Computed values

| crystal | space group | system | theory | remark | result |
|---|---|---|---|---|---|
| Ba2RuFeO6 | #225 | under uniaxial strain of -1.5% in the [111] direction | PBEsol | - | net spin moment 0.7 μB/atom |
| TlCrIO6 | #5 | moments aligned in the same direction | r2SCAN | - | net spin moment 0.2 μB/atom |
| Zr2RuGe2 | #127 | under uniaxial strain of +0.5% in the [110] direction | r2SCAN | - | D(E) averaged from about 0.2 eV below to about 0.2 eV above EF 0.314 states/eV per atom; ΔE vs. the undeformed cell 0.353 meV atom⁻¹; uniaxial stress (+ tensile, − compressive) 1.296 GPa |
| C14H14N4O4 | #2 | at a pressure of 4 GPa | HSE06+D3(BJ) | doubtful | electron band mass 1.90 m₀ |
| HfTiPd4 | #131 | - | PET-OMat-S (machine-learned potential) | - | formation energy per atom -0.7 eV per atom |
| KAsHf2O6 | Amm2 | at 6 GPa | PBEsol | - | atomic volume 13 Å³ per atom |
| Cr3Mo5 | #229 | - | r2SCAN | - | calculated electronic band gap 0.0 eV |
| Fe5SbAs3 | #44 | +6.75% [001]/[100] shear strain | PBEsol | - | average nearest-neighbour interatomic distance 2.371 Å; shortest Sb nearest-neighbour distance 2.495 Å; longest center-to-vertex distance in the Sb coordination polyhedron 2.620 Å |